DFT results

Crystal	Method	Remark	Activation barrier from the separately adsorbed reactants [eV]
elementary step cyclo[C(CC)CCHCHCHCH]* + O* -> cyclo[C(CC)CCCHCHCH]* + OH* on the Ru(10-15) surface	RPBE//rev-vdW-DF2	-	1.94
ligand-elimination step Rh(CH<sub>2</sub>CHCHCH<sub>2</sub>)* + O* → Rh* + CH<sub>2</sub>CHCHCH<sub>2</sub>O* on Rh(211)	RPBE//rev-vdW-DF2	the saddle is only one stage's, and another may be higher; DFT didn't follow the whole path	2.09
reaction HBr* + O* → OH* + Br* on Mo(110)	optB88-vdW//rev-vdW-DF2	the same calculation in rev-vdW-DF2 missed its lab check	0.02
the reaction Ir(C2H4)2(Cp)* + O* → Ir(cyclo[CCHCHCHCH])(C2H4)2* + OH* on Ir(111)	r2SCAN+rVV10//rev-vdW-DF2	the same calculation in rev-vdW-DF2 missed its lab check; a lower path, on which other bonds change too, may exist	0.69